Simulation summary

r2SCAN meta-GGA predicts that Ti$_{2}$FeIr$_{4}$Zn [P4/mmm] has a density of 14.47 g/cm³, an energy above competing phases of 53 meV/atom, a cohesive energy of 6.17 eV/atom and a states at Fermi level of 0.47 per eV per atom.
DFT (PBE) gives Li2BrCl [P-4m2] a formation energy of -1.72 eV per atom.
DFT (PBE) gives cubic perovskite EuPdH$_{3}$ a bulk modulus of 89 GPa.
vdW-DF-cx predicts that TiSb$_{2}$S$_{5}$ [C2/m] has a density of 3.94 g/cm³, an energy above competing phases of 84 meV/atom and a states at Fermi level of 0.10 per eV per atom.
r²SCAN+rVV10 gives Ca2CrSiN4 [C2] a volume of 12.4 Å³ per atom.
QSGW gives LiAlO$_{2}$ [P6$_{3}$mc] a least direct gap by QSGW of 11.53 eV.
r2SCAN meta-GGA predicts that Ca$_{5}$Au$_{4}$ [P2$_{1}$/c] has a net magnetic moment of 0.00 μB per atom.
HSE06 hybrid DFT gives LiTaF$_{6}$ [Fm$\bar{3}$m] a theoretical least direct gap of 8.55 eV, a density of 4.09 g/cm³ and an energy above competing phases of -87 meV/atom.